Simulation summary

Crystal; Space group; System; Theory; Remark; Result
In-Ga-O in the amorphous phase (In:Ga at. ratio 3:1); -; "In atom (neighbours O at 2.05, 2.10, 2.11, 2.11 and 2.18 Å; nearest metal In at 3.20 Å; 2.25 Å from the defect) at an O vacancy (charge +2; the missing O was bonded to 1 In and 2 Ga; nearest metals Ga at 2.0 Å, Ga at 2.1 Å, In at 2.2 Å, Ga at 3.2 Å and In at 3.2 Å)"; HSE06 on r2SCAN geometries; "such values missed their lab check, which had only other elements; a learned potential made the glass"; "C_Q (e²qQ/h) of ¹¹⁵In 190 MHz; quadrupolar asymmetry parameter η_Q 0.45"
TiSi2 (titanium silicide); Fddd; Nb replacing Si (NbSi), with a the shortest axis and c the longest; r2SCAN + defect scattering theory; not checked against measurements; "Tr(Δρ_0)/(3c) (c → 0) 29.9 μΩ cm per at.%; residual resistivity increase per at.% of defects along [100], dilute limit 28.8 μΩ cm per at.%; dilute-limit defect resistivity per at.% for current along b 29.8 μΩ cm per at.%; c-axis residual resistivity per atomic percent in the dilute limit 31.1 μΩ cm per at.%"
C on O's site with added F near the interface of amorphous SiO2 on amorphous InGaZnO4 (model 2); -; 2.0 Å into the amorphous InGaZnO4 from interface 1; HISS; "one site in one model; shallow levels aren't counted; includes a wider rearrangement of the stack"; "q(E_F = E_VBM), a-InGaZnO4 3 e; most stable charge state when E_F lies at the CBM of a-InGaZnO4 1 e"
In-Zn-O in the amorphous phase (In:Zn at. ratio 1:3); -; Zn atom (bonded to 4 O at 1.92 to 2.10 Å), defect-free, quenched sample 1; HSE06 on r2SCAN geometries; "such values missed their lab check; a learned potential made the glass"; ⁶⁷Zn NMR quadrupolar coupling parameter C_Q 36.4 MHz
(21-33) twinning boundary in the WC-type phase of TaN; -; -; PBEsol + Landauer transport; "the same calculation in r2SCAN missed its lab check on pure metals' clean boundaries; a lower structure may exist; sensitive to the cell, as the crystal has few channels"; "areal resistance 51.2 fΩ m²; mean electron reflection probability 67.0 %; area-normalised Landauer conductance, G/A 0.01308 ×10¹⁵ S/m²"
antipolar orthorhombic (Pbca) Hf0.5Zr0.5O2 doped with 18.8 cat.% Ce; -; stress-free, one quasi-random Hf13Zr13Ce6O64 cell; LDA; -; "shortest axis of the pseudocubic unit cell 5.068 Å; intermediate pseudocubic lattice constant 5.098 Å; longest pseudocubic lattice constant 5.235 Å"
dissociative electron attachment to gas-phase BHCl2 yielding H⁻ and BCl2; -; -; ωB97M-V//ωB97X-D3(BJ); not checked against measurements; 0 K thermochemical limit for the reaction 3.75 eV
1L-MoSe2 on 1L-WSe2 (antiparallel, AbA CbC); -; sites lettered from the bottom, anions in capitals, strained to a common lattice, in an applied vertical field D/ε0, positive upward, atoms held fixed; LDA; not checked against measurements; energy relative to AbA BaB stacking at 2 V/nm 35.96 meV per unit cell
Ba5Ga5Sn; P-6m2; r2SCAN structure; PBEsol + Boltzmann transport with a constant mean free path; not checked against measurements; "orbital magnetoresistance with the field perpendicular to the current (three-axis average, field × mean free path = 100 T nm) 1.9 %; orbital magnetoresistance with the field perpendicular to the current (three-axis average, field × mean free path = 1000 T nm) 45 %; longitudinal orbital MR (three-axis average, field × mean free path = 100 T nm) 0.79 %; longitudinal orbital MR (three-axis average, field × mean free path = 1000 T nm) 14 %"
single gold adatom on a bare GaN(10-10) surface; -; -; r2SCAN+rVV10; this method missed its lab check on barriers; "minimum activation energy for surface diffusion by hopping 0.488 eV; adatom migration barrier for hopping in the second most favorable direction 0.774 eV"
a Si dangling bond (backed by three O) near the interface of SiO2 on Si(001) (model 2); -; 2.6 Å into the amorphous SiO2 from interface 1, total charge 0, reaction: Si-H → bare Si + H on a nearby anion; r²SCAN; "one path at one site in one model; the same calculation in HSE06 missed its lab check"; activation energy of the forward reaction 3.59 eV
β polymorph of Ga2O3 (C2/m) with 6.3×10²⁰ germanium atoms per cm³ in place of 1.67% of its gallium atoms; -; periodic array of neutral dopants, site beside 4 O, at the undoped r2SCAN lattice, site symmetry m, no spin-orbit coupling; r²SCAN; "not checked against measurements; another form is close in energy, and other methods may prefer it"; E_F relative to the CB edge 0.832 eV
β-N4Si3; -; interstitial C (C_i), net spin 1 μB at charge -3 and 0 μB at charge -4, in a metastable form at charge -3; HSE06 + one-dimensional multiphonon theory; "one charge is never the lowest (negative U); the same atoms are lower as another defect; an unsure charge correction; the repulsion is overstated; such values missed their lab check badly, and real capture can be far faster"; "direct multiphonon electron capture cross-section at room temperature, charge state -3 3.6e-23 cm²; direct multiphonon electron capture cross-section at 450 K, charge state -3 3.3e-22 cm²; electron trapping coefficient at room temperature via direct multiphonon emission, trap charge state -3 prior to capture 5e-16 cm³/s; apparent activation energy for thermally activated electron capture, from σ_n(T) near 300 K, capture at charge -3 0.15 eV"
gas-phase abstraction pathway from MoO2Br2 + SiCl3 to MoO2Br + SiBrCl3; -; -; transition-state theory with Eckart tunneling on PW6B95-D3(BJ)//ωB97X-D3(BJ); "not checked against measurements; overstated, as the saddle lies below the reactants"; "log10 k_HPL at 100 °C (k in cm³/molecule/s) -13.4; log10 k_HPL at 200 °C (k in cm³/molecule/s) -13.8; log10 k_HPL at 300 °C (k in cm³/molecule/s) -14.0; log10 k_HPL at 400 °C (k in cm³/molecule/s) -14.2"
W–Br bond cleavage in adsorbed WBr on W(110), leaving W* and Br*; -; -; rev-vdW-DF2; -; "W-Br bond length in the transition state (breaking bond) 2.94 Å; ν‡ (magnitude of the imaginary frequency, fixed slab) 60 1/cm; net charge on the adsorbate at the saddle point (Bader partitioning) -0.53 e; ZPE(TS) − ZPE(reactant state) -0.01 eV"
H-terminated Si(111) with one H per top-layer Si atom; -; etch step (*Si)SiH2F + HF(g) → *SiH + SiH2F2(g) (HF breaking the last Si-Si back bond), 1.15 nm² cell; r2SCAN+rVV10; -; r(Si–H) for the newly formed bond, product 1.50 Å
P_Te point defect in suspended monolayer 2H-WTe2; -; -; r2SCAN+rVV10; such values missed their lab check; "(+/0) defect level above the top of the valence band -0.22 eV; (+/0) defect level below the bottom of the conduction band 1.40 eV; (+1/0) charge transition level relative to the vacuum level -5.10 eV; (0/−) defect level above the top of the valence band 0.42 eV; (0/−) defect level below the bottom of the conduction band 0.76 eV; (0/-1) charge transition level relative to the vacuum level -4.46 eV"
gas-phase abstraction pathway from MoOCl4 + SiCl3 to MoOCl3 + SiCl4; -; -; CCSD(T)//ωB97X-D3(BJ); the same calculation in ωB97M-V missed its lab check on transition metals' reaction enthalpies; 298 K reaction enthalpy -261.2 kJ mol⁻¹
WSi2 (tungsten silicide); I4/mmm; random substitution of silicon by boron, 12.2 per 100 lattice sites, or 18% of the Si sites, atoms at rest, averaged over directions; r2SCAN + Kubo-Greenwood on PBEsol geometries; "not checked against measurements; the host has few or slow carriers, so it may be off severalfold"; "residual resistivity ρ_0 47.9 micro-ohm cm; residual resistivity per unit defect concentration 3.9 μΩ cm per % of sites"
MoO2I2 adsorbed on the Mo (321) facet; -; -; r2SCAN+rVV10//rev-vdW-DF2; the same calculation in rev-vdW-DF2 missed its lab check on binding energies; "harmonic-oscillator adsorption free energy at 10 Pa, 200 °C -6.38 eV; harmonic-oscillator adsorption free energy at 10 Pa, 300 °C -6.09 eV; harmonic-oscillator adsorption free energy at 10 Pa, 400 °C -5.80 eV"
amorphous SiO2 surface bearing 4.1 OH groups per nm²; -; "reaction O-Si(OEt)3* + H2O → O-Si(OH)(OEt)2* + EtOH (co-reactant's ligand exchange; following O-H* + Si(OEt)4 → O-Si(OEt)3* + EtOH; the grafted Si is bonded to one O of the surface), 1.45 nm² cell"; r2SCAN+rVV10; "this method missed its lab check on barriers; a higher saddle may lie on the way; a lower path may exist; one patch of a glass that a learned potential made"; "activation energy with respect to the adsorbed reactant 1.07 eV; ΔE_TS with reactants at infinite separation as reference 0.54 eV; energy barrier of the reverse surface reaction, from adsorbed products 0.59 eV"
(2×2)-O/Ru(0001) (0.25 ML, hcp hollow); -; "C atom (in C4F5; bonded to F and 2 C, and to Ru of the surface; one of 2 alike) of reacted hexafluorobutadiene (split into F (on Ru) and C4F5 (on O and Ru)), coverage 0.99 per nm²"; PBEsol ΔSCF on r2SCAN+rVV10 geometries; "its lab check passed, but had no case like this; other products may be lower"; binding energy E_b of the carbon 1s level with respect to the Fermi energy after calibration to one experimental line 285.55 eV
[TiO(C4H6O6)(H2O)4]²⁺(aq); -; "octahedral, singlet, ligand bound by 1 carboxyl O, protonated at alcohol O ×2 and carboxyl O ×2; ligand, in any protonation state: L-tartrate"; B3LYP-D4/C-PCM with 12 explicit outer waters; -; "mean titanium–carboxyl oxygen bond length 2.323 Å; average Ti–O distance to the oxo ligands 1.634 Å; d_avg(Ti–OH₂) 2.056 Å; H-bond count with outer waters (solute as donor) 8; number of solute–outer water hydrogen bonds with the solute as acceptor 4"
the aqueous equilibrium [Pb(H2O)6]²⁺ + F⁻ ⇌ [PbF(H2O)3]⁺ + 3 H2O; -; -; PBE0-D3(BJ)/SMD//B3LYP-D4 with 12 explicit outer waters; "the same calculation in ωB97M-V/SMD missed its lab check; the method's mean absolute error on like measurements is 2.2 log units"; log10 of the stability constant at 25 °C 1.9